DFT results

Q: What does r²SCAN+rVV10 give for monoclinic KSbS2 (space group C2/c, monoclinic)?
A: The magnetic moment per atom is 0.0 μ_B/atom.

Q: What does r2SCAN meta-GGA give for Ca2Pd3Si5 (space group Ibam)?
A: The magnetic moment per atom is 0.0 μ_B/atom.

Q: What does r²SCAN+U give for Ti3VO8 (space group C222) (remark: the magnetic order is undecided)?
A: The magnetic moment per atom is 0.1 μ_B/atom.

Task: estimate the r2SCAN meta-GGA result for cubic Ca-Mg-Fe compound CaMgFe4 (space group F-43m, cubic).
Answer: magnetic moment per atom 1.7 μ_B/atom

Q: What does r²SCAN+U give for monoclinic Ba3Ti4O9 (barium titanium oxide) (space group C2, monoclinic)?
A: The magnetic moment per atom is 0.0 μ_B/atom.

Q: What does r2SCAN meta-GGA give for hexagonal Ca-Cu-Bi compound CaCuBi (space group P63/mmc, hexagonal)?
A: The magnetic moment per atom is 0.0 μ_B/atom.

Q: What does r²SCAN+rVV10 give for monoclinic arsenic(III) oxide (space group P21, monoclinic)?
A: The magnetic moment per atom is 0.0 μ_B/atom.

Task: estimate the r2SCAN meta-GGA result for pyrite-type silicon diphosphide.
Answer: magnetic moment per atom 0.0 μ_B/atom

Q: What does r2SCAN meta-GGA give for tetragonal CuZn2AlS4 (copper zinc aluminum sulfide) (space group I-4, tetragonal)?
A: The magnetic moment per atom is 0.0 μ_B/atom.

Task: estimate the r2SCAN meta-GGA result for GaZrN2 (space group P4/mmm).
Answer: magnetic moment per atom 0.0 μ_B/atom

Task: estimate the r2SCAN meta-GGA result for cubic Cu6MgO8 (copper magnesium oxide) (space group Fm-3m, cubic) (remark: the magnetic order is undecided).
Answer: magnetic moment per atom 0.1 μ_B/atom

Q: What does r2SCAN meta-GGA give for trigonal GdZnAlGe2 (gadolinium zinc aluminum germanide) (space group P3m1, trigonal) (remark: the magnetic order is undecided)?
A: The magnetic moment per atom is 1.4 μ_B/atom.

Q: What does HSE06 hybrid DFT give for monoclinic Ca2Hf3O8 (calcium hafnium oxide) (space group C2/m, monoclinic)?
A: The magnetic moment per atom is 0.0 μ_B/atom.

Q: What does r²SCAN+rVV10 give for tetragonal CaZnF4 (calcium zinc fluoride) (space group I41/a, tetragonal)?
A: The magnetic moment per atom is 0.0 μ_B/atom.

Q: What does r2SCAN meta-GGA give for tetragonal Ti10OsSb5 (titanium osmium antimonide) (space group I422, tetragonal)?
A: The magnetic moment per atom is 0.0 μ_B/atom.

Task: estimate the r2SCAN meta-GGA result for tetragonal Ho2O2Se (space group I4/mmm, tetragonal) (remark: 4f moments left out).
Answer: magnetic moment per atom 0.0 μ_B/atom